DFT results

According to PBEsol+SOC, FrRuCl2F4 (space group P-1, triclinic) (remark: not the ground state; doubtful: the cell and its end members may not have kept one structure) has a ΔH_mix relative to FrRuF6 (R-3) and FrRuCl6 (R-3) of 6.857 meV/atom.